Relaxed structures from a DFT study of the etch step (*O)SiF3 + NF3(g) → *ONF2 + SiF4(g) (NF3 breaking the last Si-O back bond; once the site has reacted with 1 HF) on amorphous SiO2 with 4.1 F per nm²

They can include metastable forms, forms that only their symmetry keeps from distorting, and reference structures, such as a clean host or a free molecule. Many lattices were held, and may come from another functional. Learned potentials proposed many of the starting structures, and made any amorphous part.

A slab (10 F, 7 H, 1 N, 54 O and 29 Si atoms), relaxed in r2SCAN+rVV10 with the first 34 atoms held:
101
Lattice="12.0481 0 0 -0.1842 12.0409 0 0 0 27.5" pbc="T T F"
H 6.495 8.504 6
H 1.397 2.37 6.221
H 5.891 4.253 6.189
H 11.44 11.547 6.235
O 0.269 11.591 6.618
O 0.771 2.226 6.933
O 8.161 3.645 7.092
H 10.633 4.226 7.212
Si 6.606 3.958 7.436
Si 6.571 8.685 7.449
Si 0.771 0.764 7.654
O 7.192 10.182 7.743
H 2.94 4.14 7.884
Si 9.444 3.98 8.027
O 5.941 2.668 8.148
O 7.549 7.546 8.092
O 5.076 8.57 8.086
O 2.237 0.405 8.21
O 6.488 5.182 8.481
O 9.145 0.083 8.704
O 11.695 0.874 8.784
O 9.067 5.368 8.81
O 3.884 10.753 8.875
O 9.703 2.679 8.951
Si 7.654 6.183 8.968
Si 7.948 10.878 9
Si 3.326 0.06 9.347
Si 10.2 1.178 9.301
Si 4.285 9.267 9.312
O 8.806 9.659 9.647
O 2.968 8.441 9.835
O 6.863 11.426 10.101
O 5.329 9.28 10.562
O 2.308 11.819 10.685
Si 3.019 4.294 9.33
O 2.999 5.888 9.476
O 4.471 1.165 9.662
Si 5.362 2.515 9.661
O 4.391 3.752 9.992
O 1.817 3.565 10.142
O 7.285 6.452 10.506
Si 2.84 7.026 10.581
O 6.548 2.617 10.779
O 10.357 1.109 10.904
Si 9.173 9.46 11.224
O 1.386 6.791 11.279
O 11.744 3.298 11.549
O 10.652 9.998 11.529
O 4.116 7.04 11.594
Si 1.318 3.306 11.664
O 9.008 7.931 11.679
Si 7.112 11.5 11.711
O 9.062 3.216 11.758
Si 10.473 2.379 11.906
Si 4.99 8.386 11.925
O 7.995 0.874 12.04
Si 7.629 2.444 11.967
Si 7.671 7.047 11.957
Si 1.993 0.27 12.138
O 8.13 10.33 12.1
O 1.941 1.905 12.222
O 0.316 11.775 12.367
O 6.418 7.923 12.524
O 1.734 4.574 12.619
Si 1.182 6.107 12.743
O 5.861 11.419 12.744
H 8.63 5.228 12.831
Si 11.39 10.588 12.837
O 4.045 9.266 12.896
O 7.97 5.898 13.045
O 2.746 11.601 13.252
O 10.713 1.863 13.408
O 11.729 6.057 13.402
O 0.172 9.335 13.436
O 7.153 2.84 13.464
O 1.938 7.188 13.705
O 10.337 11.278 13.879
Si 3.375 10.281 13.965
Si 1.148 8.457 14.39
Si 5.889 11.454 14.389
Si 10.264 0.73 14.464
F 8.782 8.517 14.467
Si 7.391 1.972 14.822
O 8.748 1.091 14.873
O 2.29 9.486 14.878
F 7.115 10.606 14.893
O 4.539 10.8 14.948
O 6.182 0.914 14.95
Si 11.478 6.327 15.004
O 9.91 6.363 15.335
O 0.159 7.718 15.457
Si 8.781 7.464 15.633
F 11.164 0.874 15.745
F 0.056 5.12 15.794
F 7.372 6.814 15.777
F 7.366 2.978 16.02
F 9.106 8.222 16.964
N 10.202 3.204 17.199
F 11.458 3.085 17.75
F 9.757 4.39 17.767
F 9.49 2.265 17.922

A slab (10 F, 7 H, 1 N, 54 O and 29 Si atoms), relaxed in r2SCAN+rVV10 with the first 34 atoms held:
101
Lattice="12.0481 0 0 -0.1842 12.0409 0 0 0 27.5" pbc="T T F"
H 6.495 8.504 6
H 1.397 2.37 6.221
H 5.891 4.253 6.189
H 11.44 11.547 6.235
O 0.269 11.591 6.618
O 0.771 2.226 6.933
O 8.161 3.645 7.092
H 10.633 4.226 7.212
Si 6.606 3.958 7.436
Si 6.571 8.685 7.449
Si 0.771 0.764 7.654
O 7.192 10.182 7.743
H 2.94 4.14 7.884
Si 9.444 3.98 8.027
O 5.941 2.668 8.148
O 7.549 7.546 8.092
O 5.076 8.57 8.086
O 2.237 0.405 8.21
O 6.488 5.182 8.481
O 9.145 0.083 8.704
O 11.695 0.874 8.784
O 9.067 5.368 8.81
O 3.884 10.753 8.875
O 9.703 2.679 8.951
Si 7.654 6.183 8.968
Si 7.948 10.878 9
Si 3.326 0.06 9.347
Si 10.2 1.178 9.301
Si 4.285 9.267 9.312
O 8.806 9.659 9.647
O 2.968 8.441 9.835
O 6.863 11.426 10.101
O 5.329 9.28 10.562
O 2.308 11.819 10.685
Si 3.015 4.291 9.329
O 2.989 5.885 9.478
O 4.47 1.165 9.664
Si 5.36 2.517 9.661
O 4.388 3.753 9.992
O 1.813 3.556 10.135
O 7.29 6.472 10.501
Si 2.832 7.026 10.578
O 6.542 2.62 10.783
O 10.349 1.115 10.906
Si 9.162 9.461 11.232
O 1.37 6.8 11.267
O 11.737 3.306 11.54
O 10.639 10.003 11.542
O 4.104 7.036 11.595
Si 1.31 3.305 11.656
O 8.993 7.944 11.73
Si 7.103 11.505 11.707
O 9.049 3.22 11.766
Si 10.465 2.389 11.907
Si 4.982 8.382 11.923
O 7.982 0.877 12.049
Si 7.616 2.447 11.978
Si 7.661 7.038 11.97
Si 1.99 0.271 12.136
O 8.12 10.338 12.104
O 1.933 1.906 12.222
O 0.315 11.774 12.357
O 6.404 7.916 12.533
O 1.728 4.578 12.602
Si 1.171 6.108 12.726
O 5.836 11.417 12.72
H 8.581 5.175 12.789
Si 11.379 10.603 12.844
O 4.027 9.262 12.885
O 7.944 5.86 13.022
O 2.74 11.603 13.256
O 10.718 1.887 13.408
O 11.721 6.046 13.408
O 7.13 2.839 13.473
O 0.155 9.349 13.454
O 1.919 7.194 13.69
O 10.345 11.315 13.887
Si 3.366 10.276 13.961
Si 1.138 8.463 14.386
Si 5.879 11.435 14.361
Si 10.271 0.766 14.478
Si 7.375 1.964 14.827
F 7.115 10.568 14.818
O 6.186 0.882 14.942
O 8.749 1.116 14.868
O 2.285 9.483 14.879
O 4.542 10.777 14.94
Si 11.589 6.278 15.028
F 9.364 8.892 14.995
O 0.165 7.71 15.462
N 9.29 5.138 15.563
O 10.029 6.304 15.556
F 11.178 0.937 15.747
F 0.293 5.09 15.728
F 7.302 2.936 16.046
F 8.055 5.617 15.955
Si 9.072 9.27 16.486
F 9.717 4.479 16.748
F 9.159 10.825 16.651
F 7.664 8.755 16.912
F 10.154 8.637 17.416

A slab (10 F, 7 H, 1 N, 54 O and 29 Si atoms), relaxed in r2SCAN+rVV10 with the first 34 atoms held:
101
Lattice="12.0481 0 0 -0.1842 12.0409 0 0 0 27.5" pbc="T T F"
H 6.495 8.504 6
H 1.397 2.37 6.221
H 5.891 4.253 6.189
H 11.44 11.547 6.235
O 0.269 11.591 6.618
O 0.771 2.226 6.933
O 8.161 3.645 7.092
H 10.633 4.226 7.212
Si 6.606 3.958 7.436
Si 6.571 8.685 7.449
Si 0.771 0.764 7.654
O 7.192 10.182 7.743
H 2.94 4.14 7.884
Si 9.444 3.98 8.027
O 5.941 2.668 8.148
O 7.549 7.546 8.092
O 5.076 8.57 8.086
O 2.237 0.405 8.21
O 6.488 5.182 8.481
O 9.145 0.083 8.704
O 11.695 0.874 8.784
O 9.067 5.368 8.81
O 3.884 10.753 8.875
O 9.703 2.679 8.951
Si 7.654 6.183 8.968
Si 7.948 10.878 9
Si 3.326 0.06 9.347
Si 10.2 1.178 9.301
Si 4.285 9.267 9.312
O 8.806 9.659 9.647
O 2.968 8.441 9.835
O 6.863 11.426 10.101
O 5.329 9.28 10.562
O 2.308 11.819 10.685
Si 3.018 4.293 9.33
O 2.999 5.887 9.475
O 4.471 1.165 9.662
Si 5.362 2.515 9.661
O 4.39 3.751 9.992
O 1.816 3.564 10.142
O 7.287 6.452 10.506
Si 2.841 7.025 10.58
O 6.548 2.618 10.779
O 10.357 1.109 10.904
Si 9.173 9.46 11.224
O 1.387 6.79 11.278
O 10.652 9.997 11.527
O 11.745 3.297 11.553
O 4.116 7.039 11.593
Si 1.319 3.306 11.665
O 9.007 7.932 11.683
Si 7.112 11.5 11.711
O 9.063 3.216 11.758
Si 10.473 2.378 11.908
Si 4.99 8.386 11.924
O 7.994 0.875 12.04
Si 7.629 2.444 11.967
Si 7.671 7.047 11.959
Si 1.993 0.27 12.138
O 8.131 10.331 12.1
O 1.942 1.904 12.222
O 0.316 11.775 12.367
O 6.416 7.923 12.524
O 1.737 4.573 12.619
Si 1.185 6.106 12.742
O 5.86 11.417 12.743
H 8.624 5.225 12.833
Si 11.39 10.587 12.836
O 4.043 9.265 12.894
O 7.966 5.897 13.046
O 2.747 11.601 13.252
O 10.713 1.86 13.409
O 11.732 6.055 13.401
O 0.173 9.334 13.434
O 7.154 2.84 13.464
O 1.939 7.188 13.704
O 10.336 11.275 13.877
Si 3.375 10.28 13.965
Si 1.149 8.456 14.389
Si 5.889 11.453 14.388
Si 10.263 0.727 14.464
F 8.749 8.493 14.483
Si 7.391 1.971 14.821
O 6.18 0.915 14.948
O 8.747 1.089 14.873
O 2.29 9.486 14.878
F 7.117 10.61 14.892
O 4.54 10.798 14.947
Si 11.485 6.323 15.004
O 9.917 6.351 15.336
O 0.159 7.718 15.455
Si 8.783 7.443 15.65
F 11.163 0.867 15.746
F 0.07 5.119 15.792
F 7.386 6.775 15.82
F 7.365 2.976 16.02
F 9.126 8.207 16.973
N 10.161 3.173 17.197
F 11.422 3.084 17.741
F 9.687 4.343 17.772
F 9.477 2.211 17.92

A slab (10 F, 7 H, 1 N, 54 O and 29 Si atoms), relaxed in r2SCAN+rVV10 with the first 34 atoms held:
101
Lattice="12.0481 0 0 -0.1842 12.0409 0 0 0 27.5" pbc="T T F"
H 6.495 8.504 6
H 1.397 2.37 6.221
H 5.891 4.253 6.189
H 11.44 11.547 6.235
O 0.269 11.591 6.618
O 0.771 2.226 6.933
O 8.161 3.645 7.092
H 10.633 4.226 7.212
Si 6.606 3.958 7.436
Si 6.571 8.685 7.449
Si 0.771 0.764 7.654
O 7.192 10.182 7.743
H 2.94 4.14 7.884
Si 9.444 3.98 8.027
O 5.941 2.668 8.148
O 7.549 7.546 8.092
O 5.076 8.57 8.086
O 2.237 0.405 8.21
O 6.488 5.182 8.481
O 9.145 0.083 8.704
O 11.695 0.874 8.784
O 9.067 5.368 8.81
O 3.884 10.753 8.875
O 9.703 2.679 8.951
Si 7.654 6.183 8.968
Si 7.948 10.878 9
Si 3.326 0.06 9.347
Si 10.2 1.178 9.301
Si 4.285 9.267 9.312
O 8.806 9.659 9.647
O 2.968 8.441 9.835
O 6.863 11.426 10.101
O 5.329 9.28 10.562
O 2.308 11.819 10.685
Si 3.016 4.291 9.329
O 2.991 5.885 9.477
O 4.47 1.165 9.663
Si 5.361 2.517 9.661
O 4.389 3.753 9.992
O 1.814 3.557 10.135
O 7.29 6.476 10.5
Si 2.834 7.026 10.578
O 6.543 2.62 10.784
O 10.348 1.115 10.906
Si 9.161 9.463 11.233
O 1.373 6.796 11.268
O 11.738 3.303 11.539
O 10.637 10.008 11.539
O 4.107 7.037 11.594
Si 1.311 3.304 11.656
O 8.995 7.946 11.73
Si 7.102 11.507 11.707
O 9.05 3.221 11.764
Si 10.465 2.388 11.907
Si 4.984 8.382 11.923
O 7.982 0.878 12.049
Si 7.617 2.448 11.978
Si 7.663 7.039 11.969
Si 1.99 0.271 12.136
O 8.118 10.339 12.104
O 1.936 1.906 12.221
O 0.312 11.779 12.355
O 6.406 7.917 12.533
O 1.73 4.576 12.605
Si 1.171 6.105 12.727
O 5.83 11.423 12.715
H 8.585 5.173 12.777
Si 11.38 10.604 12.842
O 4.029 9.261 12.887
O 7.948 5.856 13.016
O 2.735 11.599 13.257
O 10.715 1.886 13.408
O 11.72 6.041 13.405
O 0.159 9.35 13.446
O 7.134 2.842 13.473
O 1.917 7.19 13.693
O 10.347 11.314 13.888
Si 3.364 10.274 13.961
Si 1.135 8.461 14.384
Si 5.873 11.442 14.356
Si 10.269 0.764 14.479
Si 7.377 1.966 14.827
F 7.113 10.577 14.807
O 6.182 0.888 14.937
O 8.747 1.112 14.869
O 2.283 9.479 14.879
O 4.539 10.781 14.938
Si 11.571 6.279 15.022
F 9.328 8.888 14.966
O 10.003 6.315 15.523
O 0.153 7.71 15.454
N 9.263 5.15 15.569
F 11.175 0.934 15.749
F 0.258 5.09 15.738
F 8.022 5.645 15.923
F 7.308 2.936 16.048
Si 9.016 9.239 16.46
F 9.134 10.788 16.66
F 9.67 4.543 16.786
F 7.592 8.742 16.851
F 10.068 8.564 17.395

A slab (10 F, 7 H, 1 N, 54 O and 29 Si atoms), relaxed in r2SCAN+rVV10 with the first 34 atoms held:
101
Lattice="12.0481 0 0 -0.1842 12.0409 0 0 0 27.5" pbc="T T F"
H 6.495 8.504 6
H 1.397 2.37 6.221
H 5.891 4.253 6.189
H 11.44 11.547 6.235
O 0.269 11.591 6.618
O 0.771 2.226 6.933
O 8.161 3.645 7.092
H 10.633 4.226 7.212
Si 6.606 3.958 7.436
Si 6.571 8.685 7.449
Si 0.771 0.764 7.654
O 7.192 10.182 7.743
H 2.94 4.14 7.884
Si 9.444 3.98 8.027
O 5.941 2.668 8.148
O 7.549 7.546 8.092
O 5.076 8.57 8.086
O 2.237 0.405 8.21
O 6.488 5.182 8.481
O 9.145 0.083 8.704
O 11.695 0.874 8.784
O 9.067 5.368 8.81
O 3.884 10.753 8.875
O 9.703 2.679 8.951
Si 7.654 6.183 8.968
Si 7.948 10.878 9
Si 3.326 0.06 9.347
Si 10.2 1.178 9.301
Si 4.285 9.267 9.312
O 8.806 9.659 9.647
O 2.968 8.441 9.835
O 6.863 11.426 10.101
O 5.329 9.28 10.562
O 2.308 11.819 10.685
Si 3.016 4.294 9.331
O 2.994 5.888 9.479
O 4.471 1.165 9.662
Si 5.361 2.517 9.661
O 4.389 3.752 9.991
O 1.815 3.565 10.144
O 7.283 6.451 10.505
Si 2.839 7.027 10.584
O 6.547 2.621 10.78
O 10.355 1.109 10.904
Si 9.175 9.46 11.223
O 1.386 6.794 11.286
O 10.654 9.997 11.53
O 11.743 3.297 11.553
O 4.116 7.04 11.594
Si 1.316 3.307 11.666
O 9.009 7.93 11.674
Si 7.114 11.5 11.711
O 9.061 3.216 11.761
Si 10.472 2.378 11.908
Si 4.991 8.386 11.925
O 7.992 0.876 12.037
Si 7.627 2.445 11.968
Si 7.672 7.047 11.955
Si 1.994 0.271 12.138
O 8.135 10.333 12.099
O 1.942 1.905 12.222
O 0.318 11.776 12.366
O 6.419 7.923 12.523
O 1.731 4.574 12.622
O 5.864 11.415 12.745
H 8.627 5.221 12.812
Si 1.182 6.109 12.75
Si 11.395 10.586 12.837
O 4.047 9.266 12.896
O 7.975 5.895 13.039
O 2.749 11.602 13.251
O 10.714 1.859 13.408
O 11.729 6.061 13.413
O 0.183 9.333 13.43
O 7.151 2.84 13.466
O 1.942 7.186 13.713
O 10.347 11.274 13.886
Si 3.378 10.282 13.965
Si 1.154 8.459 14.392
F 8.794 8.522 14.428
Si 5.892 11.451 14.39
Si 10.266 0.727 14.466
Si 7.393 1.967 14.82
O 8.745 1.079 14.861
O 2.295 9.488 14.881
F 7.116 10.603 14.895
O 4.541 10.8 14.949
O 6.181 0.913 14.95
Si 11.479 6.339 15.015
O 9.911 6.389 15.349
O 0.163 7.729 15.462
Si 8.779 7.496 15.618
F 7.361 6.859 15.748
F 11.153 0.886 15.753
F 0.053 5.135 15.811
F 7.38 2.966 16.024
F 9.087 8.296 16.93
F 9.594 4.309 17.779
N 8.801 5.416 18.019
F 7.631 4.843 18.461
F 9.343 5.904 19.193

A slab (10 F, 7 H, 1 N, 54 O and 29 Si atoms), relaxed in r2SCAN+rVV10 with the first 34 atoms held:
101
Lattice="12.0481 0 0 -0.1842 12.0409 0 0 0 27.5" pbc="T T F"
H 6.495 8.504 6
H 1.397 2.37 6.221
H 5.891 4.253 6.189
H 11.44 11.547 6.235
O 0.269 11.591 6.618
O 0.771 2.226 6.933
O 8.161 3.645 7.092
H 10.633 4.226 7.212
Si 6.606 3.958 7.436
Si 6.571 8.685 7.449
Si 0.771 0.764 7.654
O 7.192 10.182 7.743
H 2.94 4.14 7.884
Si 9.444 3.98 8.027
O 5.941 2.668 8.148
O 7.549 7.546 8.092
O 5.076 8.57 8.086
O 2.237 0.405 8.21
O 6.488 5.182 8.481
O 9.145 0.083 8.704
O 11.695 0.874 8.784
O 9.067 5.368 8.81
O 3.884 10.753 8.875
O 9.703 2.679 8.951
Si 7.654 6.183 8.968
Si 7.948 10.878 9
Si 3.326 0.06 9.347
Si 10.2 1.178 9.301
Si 4.285 9.267 9.312
O 8.806 9.659 9.647
O 2.968 8.441 9.835
O 6.863 11.426 10.101
O 5.329 9.28 10.562
O 2.308 11.819 10.685
Si 3.015 4.296 9.331
O 2.991 5.889 9.48
O 4.47 1.166 9.662
Si 5.361 2.517 9.661
O 4.389 3.753 9.99
O 1.814 3.569 10.148
O 7.279 6.444 10.507
Si 2.836 7.028 10.586
O 6.545 2.62 10.784
O 10.356 1.107 10.904
Si 9.18 9.454 11.221
O 1.385 6.795 11.293
O 10.661 9.986 11.53
O 11.74 3.298 11.552
O 4.116 7.04 11.594
Si 1.313 3.309 11.669
O 9.008 7.922 11.658
Si 7.119 11.496 11.71
O 9.061 3.213 11.764
Si 10.472 2.375 11.909
Si 4.991 8.386 11.923
O 7.99 0.874 12.04
Si 7.626 2.444 11.971
Si 7.67 7.047 11.954
Si 1.997 0.272 12.139
O 8.144 10.333 12.096
O 1.937 1.906 12.223
O 0.326 11.765 12.372
O 6.419 7.928 12.521
O 1.723 4.575 12.63
O 5.872 11.401 12.747
H 8.621 5.233 12.845
Si 1.184 6.113 12.761
Si 11.4 10.576 12.839
O 4.044 9.269 12.89
O 7.963 5.906 13.053
O 2.763 11.613 13.251
O 10.718 1.854 13.407
O 11.737 6.075 13.439
O 0.183 9.323 13.439
O 7.155 2.836 13.471
O 1.956 7.19 13.714
O 10.35 11.268 13.883
Si 3.386 10.288 13.962
F 8.836 8.589 14.322
Si 1.171 8.462 14.398
Si 5.902 11.438 14.39
Si 10.272 0.72 14.465
Si 7.396 1.956 14.82
O 6.187 0.9 14.946
O 8.752 1.075 14.865
O 2.303 9.5 14.879
F 7.127 10.592 14.9
Si 11.481 6.368 15.037
O 4.552 10.791 14.95
O 9.916 6.491 15.364
O 0.202 7.736 15.487
Si 8.86 7.678 15.6
F 11.164 0.877 15.748
F 0.001 5.146 15.844
F 7.438 7.098 15.873
F 7.369 2.943 16.034
F 9.282 8.585 16.803
N 8.458 4.901 17.723
F 7.182 4.9 18.235
F 8.993 6.052 18.309
F 9.064 3.908 18.465

A slab (10 F, 7 H, 1 N, 54 O and 29 Si atoms), relaxed in r2SCAN+rVV10 with the first 34 atoms held:
101
Lattice="12.0481 0 0 -0.1842 12.0409 0 0 0 27.5" pbc="T T F"
H 6.495 8.504 6
H 1.397 2.37 6.221
H 5.891 4.253 6.189
H 11.44 11.547 6.235
O 0.269 11.591 6.618
O 0.771 2.226 6.933
O 8.161 3.645 7.092
H 10.633 4.226 7.212
Si 6.606 3.958 7.436
Si 6.571 8.685 7.449
Si 0.771 0.764 7.654
O 7.192 10.182 7.743
H 2.94 4.14 7.884
Si 9.444 3.98 8.027
O 5.941 2.668 8.148
O 7.549 7.546 8.092
O 5.076 8.57 8.086
O 2.237 0.405 8.21
O 6.488 5.182 8.481
O 9.145 0.083 8.704
O 11.695 0.874 8.784
O 9.067 5.368 8.81
O 3.884 10.753 8.875
O 9.703 2.679 8.951
Si 7.654 6.183 8.968
Si 7.948 10.878 9
Si 3.326 0.06 9.347
Si 10.2 1.178 9.301
Si 4.285 9.267 9.312
O 8.806 9.659 9.647
O 2.968 8.441 9.835
O 6.863 11.426 10.101
O 5.329 9.28 10.562
O 2.308 11.819 10.685
Si 3.016 4.294 9.33
O 2.995 5.888 9.477
O 4.471 1.165 9.662
Si 5.361 2.517 9.661
O 4.389 3.752 9.991
O 1.814 3.565 10.142
O 7.287 6.454 10.506
Si 2.839 7.026 10.582
O 6.547 2.622 10.779
O 10.355 1.109 10.904
Si 9.174 9.461 11.224
O 1.386 6.793 11.283
O 10.653 10 11.528
O 11.744 3.296 11.554
O 4.116 7.039 11.593
Si 1.318 3.306 11.666
O 9.009 7.933 11.682
Si 7.113 11.5 11.711
O 9.061 3.216 11.761
Si 10.472 2.377 11.909
Si 4.99 8.385 11.924
O 7.99 0.876 12.039
Si 7.627 2.446 11.968
Si 7.672 7.048 11.958
Si 1.994 0.271 12.138
O 8.134 10.334 12.1
O 1.944 1.905 12.222
O 0.316 11.779 12.366
O 6.417 7.923 12.524
O 1.734 4.574 12.62
Si 1.183 6.107 12.746
O 5.861 11.414 12.743
H 8.622 5.218 12.812
Si 11.393 10.588 12.836
O 4.044 9.265 12.895
O 7.972 5.893 13.04
O 2.747 11.601 13.252
O 10.711 1.859 13.409
O 11.73 6.056 13.407
O 0.18 9.336 13.428
O 7.15 2.843 13.465
O 1.939 7.187 13.71
O 10.343 11.275 13.883
Si 3.375 10.28 13.965
Si 1.149 8.459 14.39
Si 5.889 11.451 14.388
Si 10.261 0.727 14.466
F 8.725 8.469 14.477
Si 7.388 1.969 14.819
O 6.175 0.915 14.945
O 8.74 1.082 14.862
O 2.292 9.486 14.88
F 7.116 10.609 14.894
O 4.54 10.797 14.948
Si 11.484 6.329 15.009
O 9.916 6.353 15.343
O 0.154 7.727 15.455
Si 8.757 7.422 15.647
F 11.148 0.884 15.753
F 0.077 5.134 15.805
F 7.36 6.745 15.792
F 7.37 2.967 16.024
F 9.069 8.202 16.97
F 9.644 4.14 17.669
N 8.926 5.275 17.996
F 7.796 4.745 18.575
F 9.622 5.741 19.096

A slab (6 F, 7 H, 1 N, 54 O and 28 Si atoms), relaxed in r2SCAN+rVV10 with the first 34 atoms held:
96
Lattice="12.0481 0 0 -0.1842 12.0409 0 0 0 27.5" pbc="T T F"
H 6.495 8.504 6
H 1.397 2.37 6.221
H 5.891 4.253 6.189
H 11.44 11.547 6.235
O 0.269 11.591 6.618
O 0.771 2.226 6.933
O 8.161 3.645 7.092
H 10.633 4.226 7.212
Si 6.606 3.958 7.436
Si 6.571 8.685 7.449
Si 0.771 0.764 7.654
O 7.192 10.182 7.743
H 2.94 4.14 7.884
Si 9.444 3.98 8.027
O 5.941 2.668 8.148
O 7.549 7.546 8.092
O 5.076 8.57 8.086
O 2.237 0.405 8.21
O 6.488 5.182 8.481
O 9.145 0.083 8.704
O 11.695 0.874 8.784
O 9.067 5.368 8.81
O 3.884 10.753 8.875
O 9.703 2.679 8.951
Si 7.654 6.183 8.968
Si 7.948 10.878 9
Si 3.326 0.06 9.347
Si 10.2 1.178 9.301
Si 4.285 9.267 9.312
O 8.806 9.659 9.647
O 2.968 8.441 9.835
O 6.863 11.426 10.101
O 5.329 9.28 10.562
O 2.308 11.819 10.685
Si 3.017 4.297 9.329
O 2.994 5.891 9.473
O 4.468 1.167 9.662
Si 5.362 2.519 9.662
O 4.388 3.755 9.989
O 1.816 3.579 10.152
O 7.283 6.48 10.498
Si 2.835 7.027 10.578
O 6.538 2.628 10.785
O 10.361 1.089 10.902
Si 9.163 9.457 11.232
O 1.38 6.8 11.279
O 11.737 3.289 11.537
O 10.653 9.972 11.536
O 4.103 7.042 11.599
O 9.067 3.194 11.722
Si 1.303 3.311 11.666
Si 7.111 11.514 11.709
O 8.977 7.945 11.753
Si 10.464 2.37 11.896
Si 4.973 8.394 11.921
O 7.974 0.889 12.049
Si 7.632 2.469 11.966
Si 7.64 7.037 11.966
Si 1.991 0.277 12.135
O 8.139 10.353 12.102
O 1.936 1.912 12.223
O 0.319 11.769 12.359
O 6.392 7.936 12.527
O 1.692 4.582 12.636
Si 1.172 6.125 12.743
O 5.854 11.412 12.736
Si 11.397 10.579 12.831
O 7.914 5.764 12.906
O 4.021 9.28 12.881
O 2.747 11.622 13.26
O 10.72 1.852 13.396
O 11.71 6.127 13.396
O 0.202 9.335 13.427
O 7.16 2.853 13.471
O 1.951 7.188 13.709
H 7.934 5.88 13.86
O 10.35 11.265 13.883
Si 3.385 10.302 13.961
Si 1.184 8.472 14.385
Si 5.904 11.457 14.378
Si 10.274 0.724 14.455
F 8.065 8.063 14.698
Si 7.404 1.969 14.812
O 6.189 0.917 14.942
O 8.757 1.083 14.865
Si 11.369 6.483 14.948
O 2.314 9.5 14.888
F 7.141 10.622 14.872
O 4.558 10.8 14.943
N 9.433 8.154 14.998
O 9.755 6.824 15.177
O 0.198 7.742 15.47
F 11.171 0.88 15.737
F 11.576 5.207 15.828
F 7.384 2.965 16.022
F 9.373 8.659 16.306

A slab (6 F, 7 H, 1 N, 54 O and 28 Si atoms), relaxed in r2SCAN+rVV10 with the first 34 atoms held:
96
Lattice="12.0481 0 0 -0.1842 12.0409 0 0 0 27.5" pbc="T T F"
H 6.495 8.504 6
H 1.397 2.37 6.221
H 5.891 4.253 6.189
H 11.44 11.547 6.235
O 0.269 11.591 6.618
O 0.771 2.226 6.933
O 8.161 3.645 7.092
H 10.633 4.226 7.212
Si 6.606 3.958 7.436
Si 6.571 8.685 7.449
Si 0.771 0.764 7.654
O 7.192 10.182 7.743
H 2.94 4.14 7.884
Si 9.444 3.98 8.027
O 5.941 2.668 8.148
O 7.549 7.546 8.092
O 5.076 8.57 8.086
O 2.237 0.405 8.21
O 6.488 5.182 8.481
O 9.145 0.083 8.704
O 11.695 0.874 8.784
O 9.067 5.368 8.81
O 3.884 10.753 8.875
O 9.703 2.679 8.951
Si 7.654 6.183 8.968
Si 7.948 10.878 9
Si 3.326 0.06 9.347
Si 10.2 1.178 9.301
Si 4.285 9.267 9.312
O 8.806 9.659 9.647
O 2.968 8.441 9.835
O 6.863 11.426 10.101
O 5.329 9.28 10.562
O 2.308 11.819 10.685
Si 3.016 4.299 9.331
O 2.995 5.893 9.474
O 4.469 1.167 9.661
Si 5.359 2.517 9.66
O 4.388 3.753 9.99
O 1.814 3.586 10.158
O 7.28 6.48 10.493
Si 2.832 7.028 10.582
O 6.544 2.618 10.779
O 10.356 1.107 10.903
Si 9.166 9.45 11.231
O 1.377 6.796 11.281
O 11.731 3.304 11.542
O 10.651 9.977 11.543
O 4.102 7.042 11.599
Si 1.302 3.318 11.673
O 8.991 7.932 11.727
Si 7.115 11.505 11.709
O 9.058 3.217 11.758
Si 10.468 2.376 11.906
Si 4.986 8.383 11.922
O 8.001 0.878 12.033
Si 7.624 2.444 11.966
Si 7.658 7.024 11.967
Si 1.992 0.277 12.137
O 8.129 10.334 12.102
O 1.928 1.913 12.221
O 0.319 11.77 12.363
O 6.401 7.901 12.525
O 1.684 4.586 12.647
H 8.563 5.127 12.696
O 5.864 11.438 12.744
Si 1.17 6.134 12.754
Si 11.398 10.579 12.841
O 4.053 9.282 12.888
O 7.941 5.809 12.977
O 2.757 11.621 13.251
O 10.721 1.858 13.403
O 11.71 6.144 13.416
O 0.209 9.341 13.436
O 7.149 2.842 13.461
O 1.962 7.2 13.702
O 10.347 11.274 13.883
Si 3.402 10.305 13.959
Si 1.199 8.479 14.392
Si 5.91 11.475 14.389
Si 10.27 0.729 14.464
F 8.116 8.161 14.626
Si 7.399 1.984 14.823
O 8.752 1.096 14.86
N 9.481 8.226 14.876
O 2.331 9.508 14.885
F 7.153 10.649 14.878
O 4.565 10.813 14.946
O 6.184 0.934 14.957
Si 11.36 6.52 14.971
O 9.77 6.916 15.19
O 0.234 7.75 15.486
F 11.162 0.886 15.747
F 11.537 5.238 15.85
F 7.39 2.986 16.022
F 9.485 8.878 16.131
